Computed values

Ca3GaN3 (Cmcm) was studied in DFT-r2SCAN, where its mean atomic volume equals 15.8 Å³/atom.